Relaxed structures from a DFT study of CH3CH(CH3)OH adsorbed on Ir(111) precovered with 1.9 (MeCp) per nm²

They can include metastable forms and reference structures, such as a clean host or a free molecule. Learned potentials proposed many of the starting structures, and made any amorphous part.

A slab (C21H29Ir150O), relaxed in rev-vdW-DF2 with the first 100 atoms held:
201
Lattice="13.643 0 0 -6.8215 11.8152 0 0 0 30" pbc="T T F"
Ir 1.364 0.788 6
Ir 4.093 0.788 6
Ir 6.821 0.788 6
Ir 9.55 0.788 6
Ir 12.279 0.788 6
Ir 0 3.151 6
Ir 2.729 3.151 6
Ir 5.457 3.151 6
Ir 8.186 3.151 6
Ir 10.914 3.151 6
Ir -1.364 5.514 6
Ir 1.364 5.514 6
Ir 4.093 5.514 6
Ir 6.822 5.514 6
Ir 9.55 5.514 6
Ir -2.729 7.877 6
Ir 0 7.877 6
Ir 2.729 7.877 6
Ir 5.457 7.877 6
Ir 8.186 7.877 6
Ir -4.093 10.24 6
Ir -1.364 10.24 6
Ir 1.364 10.24 6
Ir 4.093 10.24 6
Ir 6.822 10.24 6
Ir 0 0 8.228
Ir 2.729 0 8.228
Ir 5.457 0 8.228
Ir 8.186 0 8.228
Ir 10.914 0 8.228
Ir -1.364 2.363 8.228
Ir 1.364 2.363 8.228
Ir 4.093 2.363 8.228
Ir 6.822 2.363 8.228
Ir 9.55 2.363 8.228
Ir -2.729 4.726 8.228
Ir 0 4.726 8.228
Ir 2.729 4.726 8.228
Ir 5.457 4.726 8.228
Ir 8.186 4.726 8.228
Ir -4.093 7.089 8.228
Ir -1.364 7.089 8.228
Ir 1.364 7.089 8.228
Ir 4.093 7.089 8.228
Ir 6.821 7.089 8.228
Ir -5.457 9.452 8.228
Ir -2.729 9.452 8.228
Ir 0 9.452 8.228
Ir 2.729 9.452 8.228
Ir 5.457 9.452 8.228
Ir 0 1.575 10.456
Ir 2.729 1.575 10.456
Ir 5.457 1.575 10.456
Ir 8.186 1.575 10.456
Ir 10.914 1.575 10.456
Ir -1.364 3.938 10.456
Ir 1.364 3.938 10.456
Ir 4.093 3.938 10.456
Ir 6.822 3.938 10.456
Ir 9.55 3.938 10.456
Ir -2.729 6.301 10.456
Ir 0 6.301 10.456
Ir 2.729 6.301 10.456
Ir 5.457 6.301 10.456
Ir 8.186 6.301 10.456
Ir -4.093 8.665 10.456
Ir -1.364 8.665 10.456
Ir 1.364 8.665 10.456
Ir 4.093 8.665 10.456
Ir 6.821 8.665 10.456
Ir -5.457 11.027 10.456
Ir -2.729 11.027 10.456
Ir 0 11.027 10.456
Ir 2.729 11.027 10.456
Ir 5.457 11.027 10.456
Ir 1.364 0.788 12.684
Ir 4.093 0.788 12.684
Ir 6.821 0.788 12.684
Ir 9.55 0.788 12.684
Ir 12.279 0.788 12.684
Ir 0 3.151 12.684
Ir 2.729 3.151 12.684
Ir 5.457 3.151 12.684
Ir 8.186 3.151 12.684
Ir 10.914 3.151 12.684
Ir -1.364 5.514 12.684
Ir 1.364 5.514 12.684
Ir 4.093 5.514 12.684
Ir 6.822 5.514 12.684
Ir 9.55 5.514 12.684
Ir -2.729 7.877 12.684
Ir 0 7.877 12.684
Ir 2.729 7.877 12.684
Ir 5.457 7.877 12.684
Ir 8.186 7.877 12.684
Ir -4.093 10.24 12.684
Ir -1.364 10.24 12.684
Ir 1.364 10.24 12.684
Ir 4.093 10.24 12.684
Ir 6.822 10.24 12.684
Ir 0.001 0.021 14.913
Ir 5.455 0.003 14.91
Ir 10.917 0.016 14.91
Ir 9.561 2.347 14.917
Ir -1.362 2.359 14.911
Ir 1.358 2.351 14.915
Ir 4.112 2.354 14.916
Ir 6.806 2.358 14.913
Ir -2.724 4.719 14.899
Ir 0.001 4.718 14.893
Ir 2.722 4.738 14.916
Ir 5.453 4.728 14.895
Ir 8.184 4.734 14.911
Ir -1.36 7.09 14.883
Ir 1.384 7.078 14.908
Ir 4.087 7.091 14.907
Ir 6.811 7.085 14.91
Ir 9.545 7.088 14.905
Ir 2.744 9.443 14.906
Ir -5.457 9.455 14.891
Ir -2.728 9.471 14.901
Ir -0.001 9.46 14.904
Ir 5.439 9.453 14.914
Ir -4.077 11.81 14.904
Ir 1.362 11.814 14.899
Ir 2.716 1.578 17.047
Ir 9.528 3.95 17.048
Ir -1.369 8.621 17.047
Ir 1.339 8.674 17.043
Ir 6.85 8.694 17.049
Ir 8.199 1.583 17.061
Ir 1.378 3.941 17.056
Ir 4.095 3.927 17.05
Ir 6.819 3.945 17.074
Ir -1.369 3.971 17.132
Ir -2.72 6.309 17.07
Ir -0.025 6.305 17.061
Ir 5.465 6.289 17.127
Ir 8.185 6.29 17.115
Ir -4.109 8.664 17.082
Ir -5.453 11.007 17.066
Ir 0.024 11.007 17.133
Ir 2.716 11.033 17.059
Ir 5.464 11.012 17.052
Ir 0.022 1.57 17.284
Ir 5.461 1.602 17.315
Ir 10.886 1.567 17.307
Ir 2.697 6.282 17.296
Ir 4.091 8.686 17.277
Ir -2.745 11.007 17.281
C -1.353 3.43 19.184
C 4.993 6.575 19.179
C -0.458 11.251 19.181
C 6.185 0.915 19.28
C -0.608 1.155 19.327
C -0.167 2.522 19.268
C 11.109 2.518 19.28
C 3.622 5.996 19.276
H 8.818 7.412 19.307
C 4.787 8.054 19.265
C 3.377 8.338 19.316
C -1.845 10.694 19.264
C -2.793 11.773 19.328
C 11.537 1.145 19.37
C 4.786 1.251 19.377
C 2.632 7.039 19.36
O 8.274 6.611 19.508
H 9.821 5.233 19.634
H 6.972 1.555 19.689
H 0.79 2.87 19.662
H 10.157 2.858 19.692
H 3.451 4.999 19.686
H 5.563 8.709 19.667
H -2.035 9.692 19.653
H -0.036 0.343 19.781
H -1.35 4.329 19.814
H 5.79 6.141 19.794
H 2.944 9.232 19.769
H 0.311 10.789 19.815
H -3.783 11.689 19.781
H 3.257 2.691 19.899
H 0.613 7.661 19.856
H 4.349 10.911 19.934
H 9.736 0.149 20.033
H 7.613 4.135 19.952
H 4.932 3.266 20.128
H 0.921 5.921 20.059
C 10.823 0.106 20.191
C 4.271 2.392 20.21
C 1.367 6.921 20.168
C 9.068 5.687 20.31
C 8.112 4.62 20.808
H -3.19 7.208 20.991
H 1.6 7.088 21.236
H 11.032 0.279 21.264
H 4.23 2.083 21.272
H 8.659 3.853 21.377
C 9.773 6.453 21.416
H 7.346 5.061 21.466
H -3.268 5.765 22.029
H 9.045 6.958 22.07

A slab (C21H29Ir150O), relaxed in rev-vdW-DF2 with the first 100 atoms held:
201
Lattice="13.643 0 0 -6.8215 11.8152 0 0 0 30" pbc="T T F"
Ir 1.364 0.788 6
Ir 4.093 0.788 6
Ir 6.821 0.788 6
Ir 9.55 0.788 6
Ir 12.279 0.788 6
Ir 0 3.151 6
Ir 2.729 3.151 6
Ir 5.457 3.151 6
Ir 8.186 3.151 6
Ir 10.914 3.151 6
Ir -1.364 5.514 6
Ir 1.364 5.514 6
Ir 4.093 5.514 6
Ir 6.822 5.514 6
Ir 9.55 5.514 6
Ir -2.729 7.877 6
Ir 0 7.877 6
Ir 2.729 7.877 6
Ir 5.457 7.877 6
Ir 8.186 7.877 6
Ir -4.093 10.24 6
Ir -1.364 10.24 6
Ir 1.364 10.24 6
Ir 4.093 10.24 6
Ir 6.822 10.24 6
Ir 0 0 8.228
Ir 2.729 0 8.228
Ir 5.457 0 8.228
Ir 8.186 0 8.228
Ir 10.914 0 8.228
Ir -1.364 2.363 8.228
Ir 1.364 2.363 8.228
Ir 4.093 2.363 8.228
Ir 6.822 2.363 8.228
Ir 9.55 2.363 8.228
Ir -2.729 4.726 8.228
Ir 0 4.726 8.228
Ir 2.729 4.726 8.228
Ir 5.457 4.726 8.228
Ir 8.186 4.726 8.228
Ir -4.093 7.089 8.228
Ir -1.364 7.089 8.228
Ir 1.364 7.089 8.228
Ir 4.093 7.089 8.228
Ir 6.821 7.089 8.228
Ir -5.457 9.452 8.228
Ir -2.729 9.452 8.228
Ir 0 9.452 8.228
Ir 2.729 9.452 8.228
Ir 5.457 9.452 8.228
Ir 0 1.575 10.456
Ir 2.729 1.575 10.456
Ir 5.457 1.575 10.456
Ir 8.186 1.575 10.456
Ir 10.914 1.575 10.456
Ir -1.364 3.938 10.456
Ir 1.364 3.938 10.456
Ir 4.093 3.938 10.456
Ir 6.822 3.938 10.456
Ir 9.55 3.938 10.456
Ir -2.729 6.301 10.456
Ir 0 6.301 10.456
Ir 2.729 6.301 10.456
Ir 5.457 6.301 10.456
Ir 8.186 6.301 10.456
Ir -4.093 8.665 10.456
Ir -1.364 8.665 10.456
Ir 1.364 8.665 10.456
Ir 4.093 8.665 10.456
Ir 6.821 8.665 10.456
Ir -5.457 11.027 10.456
Ir -2.729 11.027 10.456
Ir 0 11.027 10.456
Ir 2.729 11.027 10.456
Ir 5.457 11.027 10.456
Ir 1.364 0.788 12.684
Ir 4.093 0.788 12.684
Ir 6.821 0.788 12.684
Ir 9.55 0.788 12.684
Ir 12.279 0.788 12.684
Ir 0 3.151 12.684
Ir 2.729 3.151 12.684
Ir 5.457 3.151 12.684
Ir 8.186 3.151 12.684
Ir 10.914 3.151 12.684
Ir -1.364 5.514 12.684
Ir 1.364 5.514 12.684
Ir 4.093 5.514 12.684
Ir 6.822 5.514 12.684
Ir 9.55 5.514 12.684
Ir -2.729 7.877 12.684
Ir 0 7.877 12.684
Ir 2.729 7.877 12.684
Ir 5.457 7.877 12.684
Ir 8.186 7.877 12.684
Ir -4.093 10.24 12.684
Ir -1.364 10.24 12.684
Ir 1.364 10.24 12.684
Ir 4.093 10.24 12.684
Ir 6.822 10.24 12.684
Ir -0.003 0.008 14.906
Ir 10.913 0.014 14.909
Ir -1.367 2.368 14.912
Ir 1.354 2.359 14.905
Ir 4.09 2.363 14.891
Ir 6.822 2.362 14.893
Ir 9.568 2.355 14.906
Ir -2.714 4.721 14.912
Ir -0.011 4.725 14.91
Ir 2.722 4.741 14.915
Ir 5.452 4.738 14.898
Ir 8.188 4.727 14.893
Ir -4.098 7.106 14.912
Ir -1.365 7.095 14.902
Ir 1.379 7.084 14.91
Ir 4.088 7.093 14.914
Ir 6.813 7.092 14.897
Ir -5.45 9.445 14.907
Ir -0.009 9.447 14.906
Ir 2.743 9.442 14.907
Ir -2.735 9.453 14.912
Ir 5.441 9.453 14.914
Ir -4.084 11.806 14.902
Ir -1.382 11.808 14.912
Ir 1.367 11.812 14.895
Ir 9.51 3.951 17.046
Ir 6.825 8.673 17.049
Ir -5.48 11.044 17.043
Ir 2.739 1.59 17.064
Ir 5.459 1.598 17.082
Ir 8.166 1.571 17.075
Ir 1.382 3.941 17.059
Ir 4.094 3.902 17.056
Ir 6.825 3.931 17.074
Ir -2.733 6.29 17.052
Ir -0.01 6.313 17.066
Ir 5.483 6.285 17.148
Ir 8.172 6.28 17.069
Ir 1.339 8.686 17.051
Ir 0.026 11.048 17.058
Ir 2.705 11.04 17.07
Ir 5.459 11.02 17.059
Ir 0.027 1.564 17.161
Ir -1.347 8.65 17.159
Ir 10.894 1.565 17.282
Ir -1.358 3.972 17.262
Ir 2.715 6.284 17.271
Ir -4.125 8.642 17.264
Ir 4.097 8.689 17.273
Ir -2.721 11.055 17.268
C -0.453 1.884 19.216
C 5.013 6.564 19.211
C -1.876 8.915 19.213
C 11.798 1.324 19.275
C 10.834 2.389 19.319
C -0.66 3.374 19.252
C -2.065 3.678 19.305
C 3.622 5.996 19.259
C 2.651 7.056 19.316
C 4.793 8.051 19.262
C -3.277 8.366 19.252
C 3.388 8.352 19.32
C -4.233 9.44 19.298
C -2.076 10.406 19.262
C -3.476 10.723 19.304
H 2.513 11.717 19.457
H 11.616 0.342 19.714
H 0.115 4.03 19.655
H -2.486 4.583 19.746
H 3.45 4.994 19.659
H -3.469 7.373 19.667
H 5.562 8.711 19.671
H -5.228 9.36 19.739
H -1.311 11.062 19.675
H -3.882 11.631 19.748
H 9.851 2.3 19.781
H 1.663 6.958 19.766
H 2.982 9.262 19.769
H 7.437 1.535 20.028
H 7.01 6.441 20.044
H 0.615 0.227 20.103
H 1.537 1.755 20.065
H 6.123 4.902 20.052
H -0.849 7.22 20.077
H 0.105 8.722 20.078
C 0.537 1.319 20.215
C 6.016 5.989 20.191
C -0.906 8.312 20.212
H 0.609 10.869 20.194
O 2.563 11.492 20.42
C 1.214 11.456 20.913
C 7.452 1.046 21.016
H 0.208 1.538 21.249
H 5.691 6.182 21.231
H -1.233 8.521 21.248
H 6.414 1.017 21.389
H 8.052 1.657 21.709
H 1.658 9.719 22.134
C 1.248 10.733 22.249
H 0.238 10.656 22.676
H 1.885 11.284 22.958

A slab (C21H29Ir150O), relaxed in rev-vdW-DF2 with the first 100 atoms held:
201
Lattice="13.643 0 0 -6.8215 11.8152 0 0 0 30" pbc="T T F"
Ir 1.364 0.788 6
Ir 4.093 0.788 6
Ir 6.821 0.788 6
Ir 9.55 0.788 6
Ir 12.279 0.788 6
Ir 0 3.151 6
Ir 2.729 3.151 6
Ir 5.457 3.151 6
Ir 8.186 3.151 6
Ir 10.914 3.151 6
Ir -1.364 5.514 6
Ir 1.364 5.514 6
Ir 4.093 5.514 6
Ir 6.822 5.514 6
Ir 9.55 5.514 6
Ir -2.729 7.877 6
Ir 0 7.877 6
Ir 2.729 7.877 6
Ir 5.457 7.877 6
Ir 8.186 7.877 6
Ir -4.093 10.24 6
Ir -1.364 10.24 6
Ir 1.364 10.24 6
Ir 4.093 10.24 6
Ir 6.822 10.24 6
Ir 0 0 8.228
Ir 2.729 0 8.228
Ir 5.457 0 8.228
Ir 8.186 0 8.228
Ir 10.914 0 8.228
Ir -1.364 2.363 8.228
Ir 1.364 2.363 8.228
Ir 4.093 2.363 8.228
Ir 6.822 2.363 8.228
Ir 9.55 2.363 8.228
Ir -2.729 4.726 8.228
Ir 0 4.726 8.228
Ir 2.729 4.726 8.228
Ir 5.457 4.726 8.228
Ir 8.186 4.726 8.228
Ir -4.093 7.089 8.228
Ir -1.364 7.089 8.228
Ir 1.364 7.089 8.228
Ir 4.093 7.089 8.228
Ir 6.821 7.089 8.228
Ir -5.457 9.452 8.228
Ir -2.729 9.452 8.228
Ir 0 9.452 8.228
Ir 2.729 9.452 8.228
Ir 5.457 9.452 8.228
Ir 0 1.575 10.456
Ir 2.729 1.575 10.456
Ir 5.457 1.575 10.456
Ir 8.186 1.575 10.456
Ir 10.914 1.575 10.456
Ir -1.364 3.938 10.456
Ir 1.364 3.938 10.456
Ir 4.093 3.938 10.456
Ir 6.822 3.938 10.456
Ir 9.55 3.938 10.456
Ir -2.729 6.301 10.456
Ir 0 6.301 10.456
Ir 2.729 6.301 10.456
Ir 5.457 6.301 10.456
Ir 8.186 6.301 10.456
Ir -4.093 8.665 10.456
Ir -1.364 8.665 10.456
Ir 1.364 8.665 10.456
Ir 4.093 8.665 10.456
Ir 6.821 8.665 10.456
Ir -5.457 11.027 10.456
Ir -2.729 11.027 10.456
Ir 0 11.027 10.456
Ir 2.729 11.027 10.456
Ir 5.457 11.027 10.456
Ir 1.364 0.788 12.684
Ir 4.093 0.788 12.684
Ir 6.821 0.788 12.684
Ir 9.55 0.788 12.684
Ir 12.279 0.788 12.684
Ir 0 3.151 12.684
Ir 2.729 3.151 12.684
Ir 5.457 3.151 12.684
Ir 8.186 3.151 12.684
Ir 10.914 3.151 12.684
Ir -1.364 5.514 12.684
Ir 1.364 5.514 12.684
Ir 4.093 5.514 12.684
Ir 6.822 5.514 12.684
Ir 9.55 5.514 12.684
Ir -2.729 7.877 12.684
Ir 0 7.877 12.684
Ir 2.729 7.877 12.684
Ir 5.457 7.877 12.684
Ir 8.186 7.877 12.684
Ir -4.093 10.24 12.684
Ir -1.364 10.24 12.684
Ir 1.364 10.24 12.684
Ir 4.093 10.24 12.684
Ir 6.822 10.24 12.684
Ir 0 0.022 14.913
Ir 2.736 0.004 14.896
Ir 5.462 0 14.912
Ir 10.917 0.013 14.909
Ir 9.56 2.346 14.92
Ir 1.356 2.35 14.918
Ir 4.109 2.362 14.92
Ir 6.804 2.351 14.91
Ir 12.279 2.359 14.911
Ir -2.72 4.719 14.897
Ir 0.004 4.717 14.897
Ir 2.721 4.738 14.918
Ir 5.451 4.728 14.895
Ir 8.185 4.723 14.89
Ir -4.093 7.09 14.891
Ir -1.359 7.088 14.892
Ir 1.385 7.077 14.915
Ir 4.089 7.092 14.91
Ir 6.81 7.087 14.894
Ir 2.741 9.444 14.91
Ir -5.46 9.456 14.889
Ir -2.723 9.461 14.894
Ir 0.007 9.469 14.921
Ir 5.44 9.452 14.919
Ir 1.353 11.807 14.909
Ir 9.516 3.961 17.049
Ir 6.857 8.686 17.05
Ir 2.716 1.58 17.057
Ir 8.2 1.584 17.051
Ir 1.374 3.946 17.063
Ir 4.095 3.927 17.058
Ir -1.37 3.97 17.133
Ir 6.829 3.959 17.062
Ir -2.733 6.312 17.078
Ir -0.02 6.301 17.066
Ir 5.487 6.293 17.13
Ir 8.192 6.294 17.069
Ir -1.369 8.622 17.053
Ir -4.104 8.659 17.081
Ir 1.347 8.672 17.052
Ir -5.444 11.012 17.061
Ir -2.753 11.005 17.135
Ir 2.727 11.027 17.063
Ir 5.457 11.013 17.054
Ir 0.028 1.568 17.304
Ir 5.45 1.607 17.299
Ir 10.893 1.571 17.282
Ir 2.707 6.286 17.304
Ir 4.097 8.683 17.283
Ir 0.012 11.012 17.287
C -1.385 3.425 19.185
C 5.039 6.577 19.186
C -2.273 11.275 19.186
C 4.726 0.939 19.278
C 11.552 1.14 19.328
C -0.191 2.534 19.282
C 11.086 2.499 19.27
C 3.673 5.985 19.282
C 4.819 8.053 19.273
C 3.409 8.327 19.331
C -0.886 10.72 19.275
C 0.06 11.802 19.328
C -0.592 1.152 19.373
C 6.124 1.28 19.368
C 2.672 7.021 19.373
H 8.549 7.567 19.405
H -3.41 6.094 19.604
H 3.939 1.582 19.68
H 10.129 2.833 19.674
H 0.759 2.897 19.684
H 3.514 4.979 19.678
H 5.59 8.713 19.675
H -0.697 9.725 19.679
H 10.992 0.32 19.782
H 7.656 2.738 19.846
H -1.401 4.326 19.812
H 5.846 6.152 19.796
H 2.978 9.22 19.789
H -3.045 10.815 19.817
H 1.05 11.726 19.784
H 0.644 7.609 19.866
H 6.731 10.913 19.862
H 1.24 0.254 20.081
H 5.994 3.32 20.073
H 0.984 5.879 20.087
C 0.152 0.123 20.18
C 6.647 2.441 20.171
C 1.412 6.887 20.185
O 8.479 7.023 20.226
H -2.842 8.406 20.238
C 9.787 6.523 20.536
C -2.943 7.641 21.024
H 8.945 4.627 21.138
H -0.118 0.229 21.247
H 6.695 2.156 21.239
H 1.64 7.071 21.252
H -1.936 7.253 21.251
C 9.601 5.408 21.55
H 10.568 4.955 21.815
H -3.357 8.112 21.929
H 9.136 5.799 22.468

A slab (C21H29Ir150O), relaxed in rev-vdW-DF2 with the first 100 atoms held:
201
Lattice="13.643 0 0 -6.8215 11.8152 0 0 0 30" pbc="T T F"
Ir 1.364 0.788 6
Ir 4.093 0.788 6
Ir 6.821 0.788 6
Ir 9.55 0.788 6
Ir 12.279 0.788 6
Ir 0 3.151 6
Ir 2.729 3.151 6
Ir 5.457 3.151 6
Ir 8.186 3.151 6
Ir 10.914 3.151 6
Ir -1.364 5.514 6
Ir 1.364 5.514 6
Ir 4.093 5.514 6
Ir 6.822 5.514 6
Ir 9.55 5.514 6
Ir -2.729 7.877 6
Ir 0 7.877 6
Ir 2.729 7.877 6
Ir 5.457 7.877 6
Ir 8.186 7.877 6
Ir -4.093 10.24 6
Ir -1.364 10.24 6
Ir 1.364 10.24 6
Ir 4.093 10.24 6
Ir 6.822 10.24 6
Ir 0 0 8.228
Ir 2.729 0 8.228
Ir 5.457 0 8.228
Ir 8.186 0 8.228
Ir 10.914 0 8.228
Ir -1.364 2.363 8.228
Ir 1.364 2.363 8.228
Ir 4.093 2.363 8.228
Ir 6.822 2.363 8.228
Ir 9.55 2.363 8.228
Ir -2.729 4.726 8.228
Ir 0 4.726 8.228
Ir 2.729 4.726 8.228
Ir 5.457 4.726 8.228
Ir 8.186 4.726 8.228
Ir -4.093 7.089 8.228
Ir -1.364 7.089 8.228
Ir 1.364 7.089 8.228
Ir 4.093 7.089 8.228
Ir 6.821 7.089 8.228
Ir -5.457 9.452 8.228
Ir -2.729 9.452 8.228
Ir 0 9.452 8.228
Ir 2.729 9.452 8.228
Ir 5.457 9.452 8.228
Ir 0 1.575 10.456
Ir 2.729 1.575 10.456
Ir 5.457 1.575 10.456
Ir 8.186 1.575 10.456
Ir 10.914 1.575 10.456
Ir -1.364 3.938 10.456
Ir 1.364 3.938 10.456
Ir 4.093 3.938 10.456
Ir 6.822 3.938 10.456
Ir 9.55 3.938 10.456
Ir -2.729 6.301 10.456
Ir 0 6.301 10.456
Ir 2.729 6.301 10.456
Ir 5.457 6.301 10.456
Ir 8.186 6.301 10.456
Ir -4.093 8.665 10.456
Ir -1.364 8.665 10.456
Ir 1.364 8.665 10.456
Ir 4.093 8.665 10.456
Ir 6.821 8.665 10.456
Ir -5.457 11.027 10.456
Ir -2.729 11.027 10.456
Ir 0 11.027 10.456
Ir 2.729 11.027 10.456
Ir 5.457 11.027 10.456
Ir 1.364 0.788 12.684
Ir 4.093 0.788 12.684
Ir 6.821 0.788 12.684
Ir 9.55 0.788 12.684
Ir 12.279 0.788 12.684
Ir 0 3.151 12.684
Ir 2.729 3.151 12.684
Ir 5.457 3.151 12.684
Ir 8.186 3.151 12.684
Ir 10.914 3.151 12.684
Ir -1.364 5.514 12.684
Ir 1.364 5.514 12.684
Ir 4.093 5.514 12.684
Ir 6.822 5.514 12.684
Ir 9.55 5.514 12.684
Ir -2.729 7.877 12.684
Ir 0 7.877 12.684
Ir 2.729 7.877 12.684
Ir 5.457 7.877 12.684
Ir 8.186 7.877 12.684
Ir -4.093 10.24 12.684
Ir -1.364 10.24 12.684
Ir 1.364 10.24 12.684
Ir 4.093 10.24 12.684
Ir 6.822 10.24 12.684
Ir 0.004 0.025 14.907
Ir 5.455 0.001 14.913
Ir 10.913 0.018 14.91
Ir 4.109 2.35 14.91
Ir 9.561 2.348 14.915
Ir -1.361 2.359 14.912
Ir 1.355 2.354 14.918
Ir 6.809 2.355 14.911
Ir -2.717 4.72 14.898
Ir 0 4.727 14.914
Ir 2.725 4.741 14.912
Ir 5.454 4.721 14.879
Ir 8.192 4.731 14.911
Ir -4.089 7.086 14.906
Ir -1.352 7.089 14.895
Ir 1.364 7.09 14.913
Ir 4.067 7.078 14.902
Ir 6.824 7.087 14.895
Ir 2.71 9.442 14.905
Ir -5.449 9.456 14.883
Ir -2.721 9.468 14.908
Ir 0.011 9.457 14.938
Ir 5.449 9.456 14.893
Ir -4.073 11.807 14.907
Ir 1.36 11.808 14.898
Ir 2.716 1.578 17.044
Ir 1.404 3.916 17.041
Ir 9.531 3.951 17.049
Ir -1.403 8.638 17.039
Ir 4.127 8.681 17.043
Ir 5.465 10.986 17.046
Ir 8.197 1.587 17.057
Ir -1.381 3.951 17.137
Ir 4.117 3.956 17.061
Ir 6.815 3.956 17.075
Ir -2.731 6.301 17.066
Ir -0.023 6.298 17.137
Ir 5.469 6.293 17.053
Ir 8.17 6.297 17.123
Ir -4.113 8.663 17.081
Ir 6.818 8.673 17.063
Ir -5.463 10.996 17.062
Ir 0.016 11.039 17.136
Ir 2.719 11.03 17.061
Ir 0.022 1.562 17.282
Ir 5.459 1.617 17.31
Ir 10.881 1.557 17.301
Ir 2.765 6.276 17.306
Ir 1.373 8.675 17.278
Ir -2.754 11.013 17.291
C -1.37 3.39 19.187
C 0.478 6.562 19.183
C -0.479 11.298 19.188
C 4.004 0.006 19.325
C 6.161 0.962 19.284
C -0.619 1.115 19.319
C -0.18 2.484 19.269
C 11.095 2.473 19.283
C 1.854 5.984 19.28
H 8.784 7.384 19.339
C 0.685 8.041 19.264
C 2.092 8.33 19.322
C -1.869 10.74 19.273
C 11.526 1.101 19.363
C 4.761 1.3 19.369
C 2.841 7.033 19.367
O 8.22 6.584 19.472
H 9.685 5.123 19.639
H 6.947 1.603 19.692
H 0.771 2.827 19.678
H 10.142 2.809 19.698
H 2.027 4.989 19.696
H -0.085 8.692 19.677
H -2.073 9.75 19.684
H -0.045 0.301 19.768
H -1.375 4.278 19.834
H -0.299 6.134 19.83
H 2.514 9.229 19.774
H 0.291 10.854 19.833
H -3.808 11.739 19.777
H 3.215 2.733 19.858
H 7.413 4.153 19.893
H 4.859 7.668 19.854
H 4.3 10.851 19.866
H 9.718 0.127 20.032
H 4.569 5.926 20.047
H 4.874 3.341 20.066
C 10.808 0.048 20.164
C 4.232 2.456 20.175
C 4.113 6.92 20.165
C 8.941 5.617 20.296
C 7.913 4.608 20.765
H -3.255 7.063 21.014
H 11.043 0.18 21.237
H 4.198 2.173 21.244
H 3.886 7.079 21.236
H 8.398 3.811 21.349
H 7.152 5.096 21.394
C 9.657 6.346 21.42
H 10.203 5.626 22.049
H 8.94 6.89 22.053
